Formula  Space group  Functional  Electronic dielectric constant
monoclinic SnCl2  P2_1/c  r2SCAN meta-GGA  4.25